Calculated properties

monoclinic hafnium oxide [#14], Sr substitutional on Hf | r2SCAN | metastable charge-state transition level (-/2-) referenced to the VBM 0.44 eV
lanthanum copper tin selenide (La₃CuSnSe₇) [#173], Mg substitutional on La | r2SCAN+rVV10 with HSE06 band edges (remark: further charges may be stable) | charge-state transition level (0/-) referenced to the VBM 0.48 eV | charge-state transition level (0/-) under the CBM 1.70 eV
C₁₀H₈CoN₈O₂ [#2], (100) surface, half a plane of O₂H₂ termination above half a plane of H, CNH₂ (out of C₂N₂H₂), half a plane of C, H, CN (out of C₂N₂H₂), half a plane of H, H, half a plane of O₂H₂ and N, from the bulk band edges | HSE06 | IP 6.4 eV
C₁₄H₁₆CuN₆S₂ [#36], (110) surface, H termination above H (out of H₂S), C, 2 H, N, HS (out of H₂S) and 2 C | r2SCAN+rVV10 | theoretical surface band gap 1.40 eV
Sr₀.₂₅₇Pb₀.₇₄₃Te [#225], configurationally random alloy | r2SCAN+rVV10 | V/N 35 Å³ per atom
Cu₂BaGeS₄ [#152], vacant Ba site, at the allowed chemical potentials that minimize its formation energy | r2SCAN with HSE06 band edges (remark: further charges may be stable) | defect formation energy ΔH_D,q (q = -2, E_F = E_V) 3.45 eV
K₂TiO₆H₆ [#148] | r2SCAN+rVV10 | monolayer electron affinity 1.49 eV | layer thickness d (between outermost atomic centres) 3.71 angstrom | relaxation strain of the exfoliated layer -1.2 % | layer-to-layer distance in the crystal 4.70 angstrom | shortest interlayer contact 1.98 angstrom
barium tin niobium oxide (Ba₆SnNb₄O₁₈) [#166], (101̄4) surface, BaO termination above Ba | r2SCAN | filled surface-state level above E_v 0.50 eV | direction-averaged surface stress (tensile positive) 1.0 N/m
YAsSe₄ [#2] | HSE06 | theoretical band gap energy E_g of the free-standing monolayer 1.78 eV
monoclinic silver carbonate, vacant Ag site, at the chemical potentials of the host's decomposition phases | r2SCAN with HSE06 band edges | E_form (E_F at midgap) 0.39 eV
titanium vanadium oxide (TiV₃O₉) [#15], (110) surface, O termination above V | r2SCAN | vacuum work function 5.2 eV
ruthenium aluminum boride (Ru₃Al₂B₂) [#65], (010) surface, B termination above Ru | r2SCAN | vacuum work function 5.1 eV
Ca₄LaO(BO₃)₃ (lanthanum calcium oxyborate) [#8], antisite La on the Ca sublattice, 4b (0.13 0.32 0.34), allowed μ_i giving the lowest defect E_form | r2SCAN with HSE06 band edges (remark: further charges may be stable) | E_form (E_F at midgap) -0.66 eV
intermetallic Ba₂Rh₂In₃ [#12], (201̄) surface, Ba termination above In | r2SCAN | vacuum work function 1.7 eV
ZrNBr [R-3m], interstitial N | r2SCAN+rVV10 with HSE06 band edges (remark: further charges may be stable) | zero-phonon energy for electron capture at a centre of charge +1 1.29 eV | E_rel (e⁻ capture at q = +1) 0.84 eV | average phonon energy for electron capture in charge state +1 42 meV | lower limit of the Huang-Rhys parameter for electron capture at q = +1 20.3 | classical barrier for nonradiative electron capture in the +1 charge state 0.06 eV
Sn₀.₁₃₃Zn₀.₈₆₇O [#186], configurationally random alloy | HSE06 (remark: The cell didn't keep the structure that is given, since its atoms moved up to 1.2 Å from their sites, so its values are those of a distorted form) | theoretical band gap with SOC 1.57 eV
GaZnON [#29], C substitutional on O | HSE06 | charge-state transition level (3+/2+) referenced to the VBM 0.72 eV | charge-state transition level (3+/2+) under the CBM 1.96 eV | charge-state transition level (2+/+) referenced to the VBM 0.78 eV | charge-state transition level (2+/+) under the CBM 1.89 eV | charge-state transition level (+/0) referenced to the VBM 0.80 eV | charge-state transition level (+/0) under the CBM 1.88 eV
Cs4Mg3H10 [Cmce], H vacancy, site 8f at 0 0.26 0.35 | HSE06 | charge-state transition level (+/0) referenced to the VBM 2.75 eV | charge-state transition level (+/0) under the CBM 1.52 eV | charge-state transition level (0/-) referenced to the VBM 3.81 eV | charge-state transition level (0/-) under the CBM 0.46 eV
intermetallic BaPtGa₃ [#107], (112) surface, Pt termination above BaGa₂ and, on the other side, Ga termination above BaGa₂ | r2SCAN | averaged surface energy E_surf 0.79 J m-2 | tensile surface stress averaged over both faces and all in-plane directions 0.6 N/m
SrZr₀.₅Hf₀.₅O₃ [#140], configurationally random alloy | r2SCAN (remark: The cell didn't keep the structure that is given, since the atoms of one kind of site moved 0.35 Å together, so its values are those of a distorted form) | ΔH_mix -4.1 meV per atom | symmetric Margules parameter W -0.083 eV per shared site | density 6.51 g/cm3 | volume expansion relative to Vegard's rule 0.0 %
wurtzstannite CZTS, vacant Cu site, at the allowed chemical potentials that minimize its formation energy | r2SCAN with HSE06 band edges | E_form (E_F at midgap) 0.45 eV
potassium molybdenum bromide (K₃Mo₂Br₉) [#176], (0001) surface, K termination above 3 Br, from the bulk band edges | r2SCAN+U+rVV10 | IP 6.5 eV
intermetallic CaGa₂Al₂ [#139], (101) surface, half a plane of Ca termination above Al | r2SCAN | outward displacement of the outermost Ca atoms relative to the slab centre -0.36 angstrom
magnesium zinc selenide (MgZnSe₂) [#26], antisite Se on the Zn sublattice | HSE06 | charge-state transition level (2+/+) referenced to the VBM 0.27 eV | charge-state transition level (2+/+) under the CBM 2.73 eV | charge-state transition level (+/0) referenced to the VBM 0.66 eV | charge-state transition level (+/0) under the CBM 2.33 eV | charge-state transition level (0/2-) referenced to the VBM 1.88 eV | charge-state transition level (0/2-) under the CBM 1.12 eV
C (carbon), Ga interstitial migration, diamond-cubic, q=+1 | RPA+ on r2SCAN's orbitals | diffusion barrier along [0 1 1] 3.29 eV
AuOF [R-3], F vacancy, in equilibrium with the phases into which the crystal would decompose | r2SCAN with HSE06 band edges | E_form (E_F at midgap) 1.05 eV
BaGa2Se4 [Cccm], interstitial Se | r2SCAN+rVV10 with HSE06 band edges | luminescence band width at room temperature for capture of an electron by the defect with charge +2 0.46 eV
intermetallic Ca₂RuGa [#160] | r2SCAN+rVV10 | layer thickness d (between outermost atomic centres) 3.67 angstrom | relaxation strain of the exfoliated layer 0.7 % | layer-to-layer distance in the crystal 7.21 angstrom | shortest interlayer contact 4.18 angstrom
zinc beryllium telluride (ZnBeTe₂) [#31], antisite Zn on the Te sublattice, 2a site at (0, 0.1, 0.38) | DD-RSH-CAM | charge-state transition level (-/2-) referenced to the VBM 2.33 eV | charge-state transition level (-/2-) under the CBM 0.54 eV
tetrarooseveltite (bismuth arsenate), (110) surface, 2 O termination above BiAs | r2SCAN | filled surface-state level above E_v 0.36 eV | direction-averaged surface stress (tensile positive) -1.6 N/m
rock-salt zinc oxide [#225], (210) surface, half a plane of ZnO termination above ZnO | r2SCAN | filled surface-state level above E_v 0.17 eV | depth of empty surface states below the conduction band minimum 0.26 eV | direction-averaged surface stress (tensile positive) 2.2 N/m
Ge5Se6 [C2/m], (131) surface, ending in Ge5Se6 over Ge5Se6 | r2SCAN | vacuum work function 5.0 eV